## half-Heusler NdNiBi
HISS results
net moment: 1.06 μB per atom